DFT results

At the ωB97M-V//r2SCAN+rVV10 level, bis(cyclopentadienyl)dihydridomolybdenum adsorbed on a-SiO2 (4.1 OH/nm²) (1.45 nm² surface unit cell) (remark: not checked against measurements; one patch of a glass that a learned potential made; the slab has a lower form) shows an energy change on adsorption of the intact molecule (negative if bound) of -1.31 eV.